r2SCAN+rVV10 run on a 3-atom Rh cluster on TiN(111), with a full layer of O in the places of the next N, and H on one O in three, lowest heaped or upright form (remark: an idealized termination) finished: shortest Rh-Rh distance within the cluster = 2.35 Å, shortest distance to a surface O atom = 2.09 Å, net Bader charge on the cluster = 0.23 e, net Hirshfeld spin moment on the cluster = 4.8 μB, adhesion energy against the free cluster frozen in this shape (positive if bound) = 2.33 eV
B3LYP-D4/C-PCM run on second intermediate in the aqueous cleavage of the Si-O bond of Si(OH)3-OPO(OH)2 (a cluster model of phosphosilicate glass) by HF with H3O⁺, 3 further explicit waters, etchant at 1 mol/L, its parts already together, associative path; at this point: adduct finished: Si-O distance (bond to the leaving group) = 1.775 Å, Si-F distance (new bond) = 1.702 Å, angle between the new bond and the bond to the leaving group = 178 degrees
rev-vdW-DF2 run on amorphous SiO2 with 4.1 OH per nm², band of the O-H stretch of hydrogen-bonded OH bonded to Si (one mode per cell) at the reacting site after the step O-H* + SiPh(OMe)3 → O-SiPh(OMe)2* + MeOH, 1.5 nm² cell (remark: not checked against measurements; one small patch, and a learned potential made the glass; the product may have lower forms) finished: infrared intensity (per cell, field normal to the surface) = 210 km/mol
PBEsol run on Si at the Σ5 symmetric tilt grain boundary with [001] tilt axis and (210) GB plane in bcc W, one solute per 0.90 nm² of boundary area (remark: only its sign in r2SCAN was checked against measurements) finished: Rice-Wang change in the work of separation per solute atom (negative if embrittling) (solute at its most stable site on either fracture surface) = -0.62 eV